{"compound": "non-crystalline Si₂N₂O", "system": "one Kr atom, lowest-energy site in one cell, centered 2.68 Å from the nearest atom of the pristine glass, shortest contact Kr–N 2.81 Å", "method": "r2SCAN on r2SCAN+rVV10 geometries", "remark": "not checked against measurements; a learned potential made the glass; bonds of the glass change; counted from a lower form of the glass", "solution energy (from the free gas, negative if bound) [eV]": 0.98}
{"compound": "additional magnesium atom in an amorphous Si-rich SiN:H matrix with 13 atomic percent hydrogen", "system": "in charge state +1, EF = (E_VBM + E_CBM)/2, averaged over the most favourable site per cell", "method": "HSE06 on r2SCAN geometries", "remark": "not checked against measurements; the glass is a bond-switching model; charge or spin leaves the guest in some cells; the glass settled further in some cells; the guest binds to a flaw of the glass in some cells", "solution energy (against a free Mg atom) [eV]": -0.33}
{"compound": "tantalum heminitride (Ta₂N)", "space_group": "P-31m", "system": "Li incorporated on the Ta sublattice, Δμi ≤ 0 and vacancy E_f ≥ 0 as the only bounds on the rich limits, no limits from other compounds", "method": "RPBE on r2SCAN geometries", "remark": "not checked against measurements", "solution energy (Ta-rich, Li from bulk Li) [eV]": 0.78, "solution energy (N-rich, Li from bulk Li) [eV]": -0.40}
{"compound": "titanium trialuminide (TiAl₃)", "space_group": "I4/mmm", "system": "Ru incorporated on the Ti sublattice", "method": "RPBE on r2SCAN geometries", "remark": "not checked against measurements", "solution energy (against bulk Ru and bulk Ti) [eV]": 0.08}
{"compound": "ruthenium monoaluminide (RuAl)", "space_group": "Pm-3m", "system": "Sn incorporated on the Al sublattice, Δμi ≤ 0 and vacancy E_f ≥ 0 as the only bounds on the rich limits, no limits from other compounds", "method": "optB86b-vdW on r2SCAN geometries", "remark": "not checked against measurements", "solution energy (Ru-rich, Sn from bulk Sn) [eV]": 0.02, "solution energy (Al-rich, Sn from bulk Sn) [eV]": 1.27}
{"compound": "Al dissolved interstitially in a-SiCN:H with 21% H", "system": "in charge state +2, EF = (E_VBM + E_CBM)/2, averaged over the most favourable site per cell", "method": "HSE06 on r2SCAN geometries", "remark": "not checked against measurements; the glass is a bond-switching model; the guest binds to a flaw of the glass in some cells; charge or spin leaves the guest in some cells; the glass settled further in some cells", "solution energy (against a free Al atom) [eV]": -3.59}
{"compound": "gold dialuminide (AuAl₂)", "space_group": "Fm-3m", "system": "Cl at a vacancy trap on the Au sublattice, Cl neighboring 8 Al, incl. Au vacancy formation, μ_Cl from HCl with H₂ as product, μ_Au from pure Au", "method": "RPBE on rescaled r2SCAN geometries", "remark": "not checked against measurements; it has a very soft mode at the vacancy, so its vibrations are rough", "solution energy (with zero-point energy from r2SCAN) [eV]": 3.69}
{"compound": "hydrogenated amorphous silicon, with 10% H (modelled as H12Si108)", "system": "one H2 molecule, at one cell's lowest site, centred 2.29 Å from the nearest atom of the undisturbed glass, closest contact H to H 2.27 Å", "method": "r2SCAN on r2SCAN+rVV10 geometries", "remark": "not checked against measurements; a learned potential made the glass", "solution energy (from the free gas, negative if bound) [eV]": 0.09}
{"compound": "titanium(IV) carbide (TiC)", "space_group": "Fm-3m", "system": "interstitial Co", "method": "RPBE on r2SCAN geometries", "remark": "not checked against measurements", "solution energy (against bulk Co) [eV]": 5.42}
{"compound": "Mo3Al", "space_group": "Pm-3n", "system": "O trapped at a vacancy of Mo, O next to 1 Al and 3 Mo, including the vacancy's formation, O taken from H2O with release of H2, removed Mo referred to the pure element", "method": "r2SCAN+rVV10 on rescaled r2SCAN geometries", "remark": "not checked against measurements", "solution energy (without zero-point energy) [eV]": 3.58, "solution energy (with zero-point energy from r2SCAN) [eV]": 3.35}
{"compound": "amorphous AlN", "system": "one He atom, at one cell's lowest site, centred 2.28 Å from the nearest atom of the undisturbed glass, closest contact He to Al 2.32 Å", "method": "r2SCAN+rVV10", "remark": "not checked against measurements; a learned potential made the glass", "solution energy (from the free gas, negative if bound) [eV]": 0.59, "zero-point correction to the solution energy [eV]": 0.07}
{"compound": "an extra Al atom in borophosphosilicate glass with three B and two P to 14 Si", "system": "charge +2, Fermi level at mid-gap, mean over cells' lowest sites", "method": "HSE06 on r2SCAN geometries", "remark": "not checked against measurements; the glass is a bond-switching model; charge or spin leaves the guest in some cells", "solution energy (against a free Al atom) [eV]": -2.86}